DFT results

Task: estimate the rev-vdW-DF2 result for Ru(CH3C(O)CHC(CH2)O)(acac)(CO)2 adsorbed on Ru(10-15) (acac: acetylacetonate) (remark: this method missed its lab check).
Answer: formation energy (reference phases: Ru(s), CH4(g), H2O(g), H2(g)) 9.49 eV

Task: estimate the optB88-vdW//rev-vdW-DF2 result for Mo(321) slab with adsorbed atomic O (remark: the same calculation in rev-vdW-DF2 missed its lab check).
Answer: ΔEf [H2O(g)/H2(g) reference] -1.89 eV

Q: What does HSE06 (relaxed in HSE06) give for O interstitial in low-density amorphous InGaZnO4 (5.53 g/cm³) (at a site where it rests at charge 0 as a peroxide ion, with O bonded to Zn at 1.98 Å, In at 2.17 Å, and O bonded to Ga at 1.99 Å, Zn at 2.05 Å, In at 2.57 Å, Fermi level at the conduction band minimum, against ½O2) (remark: a learned potential made the glass; not checked against measurements, and a related check on crystals missed; one site in one model)?
A: The formation energy in charge state 0 is 1.01 eV, the formation energy in charge state -1 is 0.43 eV and the formation energy in charge state -2 is -0.83 eV.